First-principles data

Calculations on Ba2CaPd3O6 in Fmmm (at 300 K) with r2SCAN meta-GGA yield a lattice thermal conductivity (a) of 2.3 W/(m K), a lattice thermal conductivity (b) of 0.76 W/(m K) and a lattice thermal conductivity (c) of 1.4 W/(m K). Calculations on TiIrAuZn in #99 with r2SCAN meta-GGA yield a quadrupole coupling size (Ir) of 32.2 MHz, a highest NQR line (Ir) of 16.1 MHz, a field gradient Vzz (Au) of -3.47 ×10²¹ V/m², a field gradient's asymmetry (Au) of 0.00, a quadrupole coupling size (Au) of 45.9 MHz and a highest NQR line (Au) of 23.0 MHz. Calculations on Na3VB6O13 in P212121 (on the r2SCAN structure) with G0W0@HSE06 yield a computed least direct gap of 6.80 eV. Calculations on I-42d MgGeP2(001) on P-4m2 AlInAs2(001) [zincblende (100)] with r2SCAN+rVV10 (remark: not checked against measurements) yield a conduction offset (film less substrate) of 0.08 eV. Calculations on electrons in NH4La(SO4)2 in P21/m with HSE06 with spin–orbit coupling yield a Seebeck coefficient at 300 K (doping 1e+18 per cm³) of -524 μV/K, a Seebeck coefficient at 300 K (doping 1e+19 per cm³) of -331 μV/K, a Seebeck coefficient at 300 K (doping 1e+20 per cm³) of -175 μV/K and a Seebeck coefficient at 300 K (doping 1e+21 per cm³) of -83 μV/K. Calculations on SrFeRhP<sub>2</sub> in #119 with r2SCAN with spin–orbit coupling yield a magnetic anisotropy constant of 0.21 MJ/m³ and a magnetic anisotropy energy of 0.12 meV per magnetic atom. Calculations on the 193Ir Mössbauer parameters of MgIrGe in #62 with r2SCAN meta-GGA yield a quadrupole splitting (Ir) of 1.28 mm/s, a field gradient Vzz (Ir) of 7.74 ×10²¹ V/m² and a field gradient's asymmetry (Ir) of 0.66. Calculations on the 197Au Mössbauer parameters of LaAu<sub>4</sub>Al<sub>4</sub> in #137 with r2SCAN meta-GGA yield a quadrupole splitting (Au) of -1.63 mm/s, a field gradient Vzz (Au) of -14.9 ×10²¹ V/m² and a field gradient's asymmetry (Au) of 0.46. Calculations on Ti<sub>3</sub>MnIr<sub>4</sub> in #123 with r2SCAN meta-GGA yield a field gradient's asymmetry (Mn) of 0.00, a field gradient Vzz (Ir) of -8.64 ×10²¹ V/m² and a field gradient's asymmetry (Ir) of 0.94. Calculations on a film of tetragonal Pb<sub>2</sub>ZrTiO<sub>6</sub>(110) [perovskite (100)] on orthorhombic PdSe<sub>2</sub>(001) with r2SCAN+rVV10 with HSE06 band edges yield a valence offset (film less substrate) of -0.62 eV and a conduction offset (film less substrate) of 1.90 eV. With r2SCAN with HSE06 band edges, we obtain for a F-for-O substitution in KNaLaNbO<sub>5</sub> in #129 (on the 8j site with fractional coordinates 0.02, 0.02, 0.68) (remark: further charges may be stable) a classical barrier to nonradiative capture (hole capture at charge 0) of 1.44 eV. With r2SCAN meta-GGA, we obtain for PtS<sub>2</sub> in #227 a hole Frohlich coupling of 0.218, a hole polaron binding of 8.7 meV and a hole polaron mass of 2.2 m_e. With r2SCAN meta-GGA, we obtain for the 197Au Mössbauer parameters of Sc<sub>4</sub>PtAgAu<sub>2</sub> in #166 a quadrupole splitting (Au) of 0.28 mm/s, a field gradient Vzz (Au) of 2.61 ×10²¹ V/m² and a field gradient's asymmetry (Au) of 0.00. Calculations on Ag<sub>3</sub>Hf<sub>2</sub>F<sub>14</sub> in #2 with r2SCAN meta-GGA yield a mean Bader charge (Ag) of 1.34 e, a mean Bader charge (Hf) of 2.93 e and a mean Bader charge (F) of -0.71 e. With r2SCAN+U shifted to the HSE06 gap, we obtain for KNi(SO<sub>4</sub>)<sub>2</sub> in #147 a refractive index at 589 nm of 0.90. When GeTe (R3m) is measured, the bulk modulus is 49.9 GPa. With rev-vdW-DF2, we obtain for α-GeTe a bulk modulus of 36 GPa. Calculations on the Cr(110)–Ga-terminated Ti<sub>2</sub>GaC(0001) interface with r2SCAN+rVV10 yield a contact angle of 73 degrees. With HSE06 with spin–orbit coupling, we obtain for valence-band holes in apatite Ca<sub>5</sub>(PO<sub>4</sub>)<sub>3</sub>F (remark: The holes are so heavy that they may hop rather than move in bands, which the calculation assumes) a highest power factor over relaxation time (300 K) of 5.2 ×10¹⁰ W/(m K² s), a highest power factor over relaxation time (600 K) of 7.4 ×10¹⁰ W/(m K² s) and a highest power factor over relaxation time (900 K) of 8.1 ×10¹⁰ W/(m K² s). Calculations on TiMnRuRh in #216 with r2SCAN with spin–orbit coupling yield an orbital moments (spins along [110], Ru) of 0.002 μB and an orbital moments (spins along [110], Rh) of 0.012 μB. With r2SCAN meta-GGA, we obtain for BaGeIrO<sub>6</sub> in #149 a rms displacement at 298 K (Ba, c) of 0.077 Å, a rms displacement at 298 K (Ba, perpendicular to c) of 0.103 Å, a rms displacement at 298 K (Ge, c) of 0.083 Å, a rms displacement at 298 K (Ge, perpendicular to c) of 0.066 Å, a rms displacement at 298 K (Ir, c) of 0.079 Å and a rms displacement at 298 K (Ir, perpendicular to c) of 0.061 Å. With r2SCAN meta-GGA, we obtain for AgAuZn<sub>4</sub> in #12 a field gradient Vzz (Au) of 8.98 ×10²¹ V/m², a field gradient's asymmetry (Au) of 0.30, a quadrupole coupling size (Au) of 119 MHz and a highest NQR line (Au) of 60.3 MHz. Calculations on a W-for-Nb substitution in Sr<sub>2</sub>DyNbO<sub>6</sub> in #14 with r2SCAN with HSE06 band edges (remark: 4f levels left out) yield a transition level above valence band (+1/0) of 4.16 eV, a transition level below conduction band (+1/0) of 0.71 eV, a transition level above valence band (0/-1) of 4.60 eV and a transition level below conduction band (0/-1) of 0.27 eV. With r2SCAN with hybrid band edges, we obtain for amorphous Be<sub>0.5</sub>Si<sub>0.5</sub>O<sub>1.09</sub>N<sub>0.27</sub> on 1L MoS<sub>2</sub> (remark: a learned potential made the glass; this method failed its lab check) a hole barrier of 2.253 eV. With revTPSS, we obtain for ZnSb<sub>2</sub>O<sub>6</sub> in #136 a formation energy of -1.4 eV/atom.